r²SCAN run on Ni3Rh2B2 (C2/m) finished: absorption cross section per unit volume of a small sphere in water from 400 to 700 nm = 18 μm²/μm³, absorption cross section per unit volume of a small sphere in water from 700 to 1350 nm = 4.1 μm²/μm³
r²SCAN run on K2ZrGe2O7 (C2/c) finished: band gap E_g neglecting spin-orbit coupling (r2SCAN) = 4.82 eV
r²SCAN run on La3Pt7B2 (R-3m) finished: ρλ product along the least favorable axis = 26.5 ×10⁻¹⁶ Ω m²
r²SCAN run on PtGaF6 (P-1) finished: formation enthalpy = -2.07 eV/atom